When the (11-20) surface of SnGe2SeTe2 (P3m1) (8.5 Å film) is calculated with DFT-PBE, the ionization potential is 4.8 eV.
When the (11-20) surface plane of ordered Ga0.6Al0.4Sb (R3m, rhombohedral) (4.3 Å thick film) is calculated with DFT-PBEsol, the ionization potential is 5.0 eV.